Formula	Symmetry	System	Theory	Remark	Result
Y2Se3	Pnma, no. 62	-	rev-vdW-DF2	-	electron effective mass 0.42 m₀
Sb4P3I3	Pm, no. 6	-	PBEsol	-	volume per atom 28.9 A^3/atom
Mo2SeTe3	P3m1, no. 156	uniaxial strain ∥ [0001]: +0.8%	rev-vdW-DF2	-	average transverse strain -0.053 %
Cd2AsH	R3m, no. 160	under 2 GPa	AM05	-	calculated electronic band gap 0.00 eV
Sn2GeSi	C222, no. 21	-	r²SCAN	-	volume per atom 22.3 A^3/atom
Ba2BiTaS6	Fm-3m	-	MACE-MPA-0 (machine-learned potential)	-	formation energy per atom -1.19 eV per atom
vacancy-ordered double perovskite Cs2SnCl6	-	-	PBEsol	doubtful	direction-averaged hole mass mh (harmonic mean) 1.681 m₀
Sn5Ge	F222	-3% biaxial strain in the (001) plane, other dimensions held	PET-OMAD-S (machine-learned potential)	-	energy difference ΔE with respect to the unstrained lattice 20.30 meV per atom; mean in-plane stress (negative in compression) -4.636 GPa
Nb6AlAs	Pm-3	-	PET-OMAD-S (machine-learned potential)	-	G_VRH 64.35 GPa; aggregate Young's modulus Y (VRH) 168.9 GPa; C11 256.8 GPa; C12 97.15 GPa; C44 55.68 GPa; polycrystalline Poisson's ratio ν (Hill average) 0.313
Ta2WMo2	I4mm, no. 107	-	WC	-	density of electronic states g(E) within roughly 0.2 eV on either side of the Fermi level 0.498 states/eV per atom
w-BN	P63mc	+0.75% biaxial strain in the (0001) plane	PBE	-	energy difference ΔE with respect to the unstrained lattice 2.143 meV per atom; mean in-plane stress (negative in compression) 7.533 GPa
Mn2CoPtNi12	I4/mmm, no. 139	-	PBE	-	magnetization M 1.01 μ_B/atom
SrAl3Ga	Cmme, no. 67	-	r²SCAN	-	density of electronic states g(E) within roughly 0.4 eV on either side of the Fermi level 0.232 states/eV per atom
GaNiO3	R-3, no. 148	-	PBEsol	not the ground state; doubtful: the run may have ended in a false, metastable or unconverged electronic or spin state	magnetization M 0.00 μ_B/atom
Cd2SeS	P-4m2, no. 115	-	PBEsol	-	volume per atom 26.5 A^3/atom
Ti4InAlO2	P-6m2, no. 187	-	LDA	-	density of electronic states g(E) within roughly 0.2 eV on either side of the Fermi level 0.665 states/eV per atom